Computed values

| Compound | Symmetry | Case | Functional | Remark | Result |
|---|---|---|---|---|---|
| amorphous In-Ga-Zn oxide (In:Ga:Zn = 3:2:1) | - | In atom (bonded to 6 O; 2.96 Å from the defect) at interstitial H (charge -1; as a hydroxyl; nearest metals Zn at 2.2 Å, Zn at 2.4 Å, Zn at 2.5 Å, In at 3.0 Å and In at 3.1 Å) | HSE06 on r2SCAN geometries | such values missed their lab check, which had only other elements; a learned potential made the glass; the structure isn't a minimum in HSE06; it may ionize in a larger cell; metals trap two of the electrons, and in HSE06 such forms are almost never as stable as charge +1; the sign means little, as η is near 1 | quadrupole coupling constant C_Q of ¹¹⁵In 229 MHz |
| N_O near the a-HfO$_{2}$/a-In$_{3}$GaZn$_{2}$O$_{8}$ interface | - | 0.5 Å into the amorphous HfO2 from interface 1, at a site bonded to 2 Hf + 1 In + 1 Zn | HSE | one site in one model | total spin magnetisation in charge state +5 0.00 Bohr magnetons; minimum bond length at the N atom (N–O bond), charge state +5 1.223 Å; IAO charge of the N atom, charge state +5 0.34 e |
| Sc-substituted polar orthorhombic Hf$_{0.25}$Zr$_{0.75}$O$_{2}$ with Sc on 6.25% of cation sites and 1.56% of the O sites vacant to compensate it | - | stress-free, one quasi-random Zr23Hf7Sc2O63 cell, uniform polarization reversal through the tetragonal structure | GGA-PBEsol | not checked against measurements | polarization switching barrier 34.3 meV per formula unit; energy of the polarization-reversed state with respect to the starting state, for a fixed dopant arrangement 3.9 meV per formula unit; half the switched polarization along c 50.4 μC cm⁻² |
| reactant-side complex (gas-phase insertion, Ta(CH$_{3}$)$_{3}$Cl$_{2}$ + SiF$_{2}$ → Ta(SiF$_{2}$CH$_{3}$)(CH$_{3}$)$_{2}$Cl$_{2}$) | - | singlet | PW6B95-D3(BJ)//ωB97X-D3(BJ) | not checked against measurements | enthalpy minus the summed enthalpies of the isolated reactants, all at 298 K -21.4 kJ/mol |
| In-Ga-Zn oxide (amorphous, 5:1:6 metal atomic ratio) | - | Zn atom (bonded to 5 O; 3.38 Å from the defect) at interstitial H (charge -1; as H on metal; nearest metals Zn at 1.6 Å, In at 2.0 Å, In at 3.3 Å, In at 3.3 Å and Zn at 3.4 Å) | r²SCAN | such values missed their lab check; a learned potential made the glass; usually not the lowest form at this charge | ⁶⁷Zn quadrupolar coupling constant C_Q -4.7 MHz; quadrupolar asymmetry 0.61 |
| Mo(110)–amorphous Al$_{2}$O$_{3}$–Mo(110) junction with O added at an areal density of 6.2 nm⁻² | - | Mo atom (bonded to 1 H at 1.85 Å and 10 Mo at 2.62 to 3.16 Å; bonded to the added H; 2.0 Å into the electrode from the electrode's outer plane) at interstitial H (3.3 Å into the electrode from the electrode's outer plane) in a stack | PBEsol ΔSCF on r2SCAN geometries | atoms' shifts narrowly missed their lab check; one small model of the interface; the stack has a lower, rebuilt form | Mo 3d5/2 core-electron binding energy (CEBE) from the Fermi level, with one-line calibration to experiment 228.11 eV; Mo 3d XPS peak shift on the binding-energy scale, measured from the mean position inside the defect-free electrode -0.02 eV; Mo 3d core-level shift in the initial-state approximation, relative to the average for atoms inside the electrode in the absence of the defect 0.02 eV; final-state (FS) part of the molybdenum 3d photoemission shift from the average line inside the electrode before the defect is introduced -0.04 eV |
| near-interface V_Si for HfO$_{2}$/SiO$_{2}$ on Si$_{0.75}$Ge$_{0.25}$(001) with the in-plane lattice constant of Si | - | 7.3 Å into the Si0.75Ge0.25 from interface 4, the lower (001) face of Si0.75Ge0.25 against SiO2, at a site bonded to 1 Ge + 3 Si | HISS | one site in one model; a nearby site is lower; a lower state of another sort isn't counted; includes a wider rearrangement of the stack; not converged with the cell's size; the same calculation in HSE06 missed its lab check | 0/-1 CTL relative to the Si$_{0.75}$Ge$_{0.25}$ VBM 0.59 eV; -1/-2 CTL relative to the Si$_{0.75}$Ge$_{0.25}$ VBM 0.92 eV |
| the reaction CH3OH* → CH3O* + H* on Mo(110) precovered with 12.5 CO per nm² | - | 1.12 nm² cell | rev-vdW-DF2 | not checked against measurements | reaction energy for separately adsorbed reactants and products -1.00 eV |
| gas-phase protonolysis TS for InF$_{3}$ + PH$_{3}$ → In(PH$_{2}$)F$_{2}$ + HF | - | singlet path | ωB97X-D3(BJ) | - | unsigned imaginary frequency ν$_{i}$ 1098 cm^-1; q$_{Hirshfeld}$ (first reactant fragment) -0.24 e |
| hydroxylated MgO(111), with 13.1 bridging OH per nm² | - | reaction O-H* + O-Mg(OH)* → (O)2Mg* + H2O (condensation; following O-H* + MgCp2 → O-Mg(C5H5)* + CpH and then O-Mg(C5H5)* + H2O → O-Mg(OH)* + CpH; the grafted Mg is bonded to one O and two OH of the surface), 0.91 nm² cell | RPBE//r2SCAN+rVV10 | not checked against measurements; other bonds change too | energy of reaction including desorption of the gaseous product 1.96 eV |
| In-Ga-Zn oxide (amorphous, 1:4:1 metal atomic ratio) | - | Ga atom (bonded to 4 O; 3.56 Å from the defect) at interstitial H (charge +1; as a hydroxyl; nearest metals Ga at 2.4 Å, Ga at 2.6 Å, In at 2.6 Å, Zn at 2.8 Å and In at 3.3 Å) | r²SCAN | not checked against measurements; a learned potential made the glass; includes a lasting rearrangement of the glass; without the cell's charged background, about 0.2 eV higher per unit of positive charge; with the core hole its sign may differ | initial-state ΔBE(Ga 1s) vs. the Ga mean in the defect-free film -0.44 eV; Ga 1s BE shift (initial state only, same atom, defective minus pristine) -0.13 eV |
| (101) surface of α-cristobalite SiO$_{2}$ with a single-silanol density of 4.9 nm⁻² | - | C atom (in C4H10AlO; bonded to 3 H and Al) of the adsorbed product of the step O-H* + AlMe2(OiPr) → O-AlMe(OiPr)* + CH4, coverage 0.61 per nm² | r2SCAN ΔSCF on r2SCAN+rVV10 geometries | not checked against measurements; the product may have lower forms | initial-state part of the C 1s shift (relative to C bonded to 3 H and Al in gaseous AlMe2(OiPr)) -0.02 eV |
| amorphous HfO$_{2}$ surface at a coverage of 6.7 F atoms per nm² | - | C atom (bonded to 3 H and Ga, and to Hf of the surface) of intact adsorbed GaMe3, coverage 0.84 per nm² | HSE06 ΔSCF on r2SCAN+rVV10 geometries | not checked against measurements; one small patch, and a learned potential made the glass; the surface is metastable, as it has a lower form | C 1s core-electron binding energy shift (ΔCEBE) from C attached to 3 H and one Ga in gaseous Me3Ga -0.16 eV |
| tetragonal Os-Al compound Os$_{2}$Al$_{3}$ | I4/mmm, #139 | freestanding 0.88 nm (110) film, 4 atomic layers, 300 K, current along [1-1-1] | r²SCAN | not checked against measurements | ballistic Landauer conductance per unit width at μ − E$_{F}$ = -0.2 eV 5.85 G₀/nm; ballistic Landauer conductance per unit width at μ − E$_{F}$ = -0.1 eV 6.41 G₀/nm; ballistic Landauer conductance per unit width at μ − E$_{F}$ = +0.1 eV 4.93 G₀/nm; ballistic Landauer conductance per unit width at μ − E$_{F}$ = +0.2 eV 4.16 G₀/nm |
| gaseous [LiF]2 | - | name: lithium fluoride dimer | G0W0@ωB97X-D3(BJ)//ωB97X-D3(BJ) | - | BE of occupied level 1 (levels counted from the highest, degeneracies grouped) 12.5 eV |
| In-Ga-Zn oxide (amorphous, 1:1:4 metal atomic ratio) | - | O atom (bonded to 1 In, 1 Ga and 2 Zn at 1.87 to 2.14 Å) (the higher in coupling of 2 such), defect-free, quenched sample 5 | r²SCAN | such values missed their lab check; a learned potential made the glass | ¹⁷O quadrupolar coupling constant C_Q 2.98 MHz; quadrupolar asymmetry 0.46 |
| tetragonal titanium aluminum nitride (TiAlN$_{2}$) | I4$_{1}$/amd, #141 | vacancy-assisted diffusion of substitutional palladium on nitrogen sites, an ordered alloy | r²SCAN | not checked against measurements; activation energies built on it missed their lab check | activation energy for migration within the (001) plane 3.81 eV; upper bound on the 3D migration barrier 4.05 eV; highest saddle-point energy for solute jumps, relative to the most stable solute–vacancy pair 1.50 eV |
| a Ga dangling bond (backed by three N) near the interface of SiO2 on the polar faces of GaN | - | 0.7 Å into the GaN from interface 1, the Ga face, (0001), of GaN against SiO2, total charge 0, reaction: Ga• + HF → Ga-F + H | HSE | one path at one site in one model; not checked against measurements | ΔE(∞), reactants and products each at infinite separation 0.74 eV |
| MoP | P-6m2 | B migration by the interstitial mechanism, in the fastest direction, along [001], under 1 bar each of B2H6 and H2, as if the solution stayed dilute and no compound formed | PBEsol + harmonic transition-state theory on rescaled r2SCAN geometries and vibrations | not checked against measurements | log₁₀ of the permeability Φ (atoms m⁻¹ s⁻¹) at 100 °C -13.1; log₁₀ of the permeability Φ (atoms m⁻¹ s⁻¹) at 400 °C 5.0; log₁₀ of the permeability Φ (atoms m⁻¹ s⁻¹) at 800 °C 13.5 |
| 2H-AlN | - | Be$_{Al}$–Ti$_{Al}$ center, charge -1, spin 1/2, about Cs symmetry, nucleus: Ti with 5 N at 1.91 to 2.74 Å, part of the defect and with the most spin | HSE | - | ∫(ρ↑ − ρ↓) dV over the atom's Voronoi cell 0.876 electrons; s contribution to the site's PAW-sphere spin magnetisation 0.006 electrons; atomic p spin population ρ$_{p}$ (PAW sphere) 0.006 electrons; N$_{d}$↑ − N$_{d}$↓ in the atom's PAW sphere 0.822 electrons |
| missing O atom with 2 H atoms added, near the boundary of monoclinic HfO$_{2}$(001) on amorphous SiO$_{2}$ | - | 2.0 Å into the amorphous SiO2 from interface 1 | HSE | one site in one model; a metastable level; the passivant doesn't stay bonded at the defect; this method missed its lab check | thermodynamic transition level ε(+4/+3) referenced to the valence band maximum of monoclinic HfO$_{2}$ 3.92 eV; thermodynamic transition level ε(+3/+2) referenced to the valence band maximum of monoclinic HfO$_{2}$ 0.95 eV |
| amorphous In-Zn oxide (In:Zn = 1:1) | - | O atom (neighbours Zn at 1.96 Å (which has 4 O), In at 2.11 Å (5 O), In at 2.17 Å (4 O), In at 2.37 Å (6 O); 2.52 Å from the defect) at an O vacancy (charge +2; the missing O was bonded to 4 In; nearest metals In at 2.2 Å, In at 2.3 Å, In at 2.4 Å, In at 2.8 Å and Zn at 3.2 Å) | HSE06 on r2SCAN geometries | such values missed their lab check; a learned potential made the glass | ¹⁷O quadrupolar coupling constant C_Q -3.02 MHz; quadrupolar asymmetry 0.61 |
| InGaZnO4 | P2/m | Mg on Zn's site next to a vacancy of In, with its cations ordered, on the In site with 6 O neighbours at a mean 2.19 Å, net spin 1 μB at charge 0 and 2 μB at charge -1, in a metastable form at charge 0 | HISS | the same atoms are lower as another defect; may be a broken-symmetry spin state; the pair isn't bound at some charges; from an extrapolated curve; such values missed their lab check | relaxation energy in charge state 0, from the equilibrium geometry of charge state -1 0.97 eV; Huang–Rhys S of the final charge state 0 after a vertical transition at the geometry of charge state -1 38 |
| corundum (Al$_{2}$O$_{3}$) | - | Mn$_{Al}$ defect, charge -1, spin 5/2, about C3 symmetry, nucleus: Al with 6 O at 1.85 to 1.99 Å, 3.41 Å from the atom with the most spin, mean of 3 alike | PBEsol on HSE06 geometries | - | ²⁷Al nuclear quadrupole coupling constant (NQCC) -5.21 MHz; ∫(ρ↑ − ρ↓) dV over the atom's Voronoi cell 0.004 electrons |
| a-HfO$_{2}$/a-InGaZnO$_{4}$ stack | - | Hf atom (bonded to 6 O at 2.00 to 2.37 Å; 2.3 Å from the defect's centre; 3.6 Å into the amorphous HfO2 from the interface) at an O vacancy with added 2 H (charge +4; 5.3 Å into the amorphous HfO2 from the interface) in a stack | r2SCAN ΔSCF on HSE06 geometries | atoms' shifts narrowly missed their lab check; one small model of the interface; includes a wider rearrangement of the stack; the passivant doesn't stay bonded at the defect; the frozen core made Hf's shifts 21% too large in test molecules | Hf 4f core-level shift relative to the same atom in the defect-free structure 0.37 eV |
| GaSb (F-43m) at a substitutional Si doping level of 2.7×10²⁰ cm⁻³ (Sb-site dopant fraction x = 1.56%) | - | periodic array of neutral dopants, at the undoped r2SCAN+rVV10 lattice, no spin-orbit coupling | LAK on r2SCAN geometries | not checked against measurements | impurity potential seen by holes 0.22 eV from E$_{V}$ at a crystal momentum transfer of 0.45 Å⁻¹ (rms matrix element × V$_{cell}$) 24 eV Å³ |
| the gas-phase abstraction Ga(C2H5)3 + Cl → Ga(C2H4)(C2H5)2 + HCl | - | - | ωB97X-D3(BJ) | - | Hirshfeld charge of Ga in the first product 0.42 e; length of the newly formed Cl–H bond in the second product 1.28 Å; Cl–H Mayer bond order in the second product (new bond) 0.99; Hirshfeld charge at the Cl center of the second product -0.13 e |
| monoclinic BiSbTe$_{3}$ | P2/m, #10 | Co$_{Sb}$ defect, an ordered alloy, in the growth that favours it most, with chemical potentials relative to the elements of -0.37 eV for Co and -0.14 eV for Sb | r2SCAN+rVV10 with HSE06 band edges | an unsure finite-size correction; not checked against measurements | formation energy at the VBM for charge state 0 1.34 eV; formation energy at the VBM for charge state -1 1.37 eV; formation energy at the VBM for charge state -2 1.79 eV; E$_{form}$ (E$_{F}$ at midgap) 1.07 eV |
| TiC | Fm-3m | Pd on C's site | PBEsol on r2SCAN geometries | not checked against measurements | heat of solution of palladium (references: bulk Pd, diamond-phase carbon) 4.51 eV |
| single Ta adatom at a close-packed step on vicinal Pt(100) | - | - | transition-state theory on PBEsol with r2SCAN+rVV10's prefactor | the same calculation in r2SCAN+rVV10 missed its lab check on barriers; the adatom is metastable, as it's lower once it enters or rearranges the surface | single-path hop rate of a step-attached adatom along the step foot at 25 °C 9.3e-07 s⁻¹; single-path hop rate of a step-attached adatom along the step foot at 100 °C 0.0051 s⁻¹; single-path hop rate of a step-attached adatom along the step foot at 250 °C 92 s⁻¹; single-path hop rate of a step-attached adatom along the step foot at 400 °C 21000 s⁻¹ |
| In-Ga-Zn oxide (amorphous, 3:1:1 metal atomic ratio) | - | O atom (bonded to 3 In and 1 Zn; 2.76 Å from the defect) at an O vacancy (charge +2; the missing O was bonded to 3 In; nearest metals In at 2.2 Å, In at 2.5 Å, In at 3.1 Å, Ga at 3.5 Å and In at 3.5 Å) | LAK on r2SCAN geometries | such values missed their lab check; a learned potential made the glass | ¹⁷O quadrupolar coupling constant C_Q 3.36 MHz |
| hydroxylated (111) surface of bixbyite In$_{2}$O$_{3}$ with a bridging OH density of 3.4 nm⁻² | - | band of the symmetric Hf-Cl stretch of Cl bonded to Hf (mixed with the antisymmetric In-O stretch of OH bonded to three In; one mode per cell) at the reacting site after the step O-H* + HfCl4 → O-HfCl3* + HCl, 1.8 nm² cell | rev-vdW-DF2 | not checked against measurements; noisy force constants; the product may have lower forms; less sure, as it couples to atoms that were held | IR band intensity per simulation cell (electric field along the surface normal) 11 km/mol |